Compound  Theory  Result
oxygen on Re(0001) at -1% strain  PET-MAD (a learned potential)  O adsorption energy at 1/4 ML coverage -4.79 eV; differential O adsorption energy from 1/4 to 1/2 ML -4.68 eV; differential O adsorption energy from 1/2 to 1 ML -3.81 eV; O–surface stretching frequency at 1/4 ML 539 cm⁻¹
O/Ta(1 ML)/V/Ta(110) system  BEEF-vdW (Quantum ESPRESSO, free layers: 2, layers: 4, spin orbit: False)  O adsorption energy at 1/4 ML coverage -4.82 eV; change in work function at a coverage of 1/4 monolayer -0.15 eV
oxygen on -4%-strained Ni_ML/Zn/Pd(111)  PET-MAD (a learned potential)  O adsorption energy at 1/4 ML coverage -3.81 eV; differential O adsorption energy from 1/4 to 1/2 ML -3.02 eV; differential O adsorption energy from 1/2 to 1 ML -1.47 eV; O–surface stretching frequency at 1/4 ML 472 cm⁻¹
oxygen on a monolayer of Nb on Ir on Nb(110) at -2.5% strain  PET-MAD (a learned potential)  O adsorption energy at 1/4 ML coverage -6.48 eV; differential O adsorption energy from 1/4 to 1/2 ML -5.63 eV; differential O adsorption energy from 1/2 to 1 ML -4.93 eV; O–surface stretching frequency at 1/4 ML 506 cm⁻¹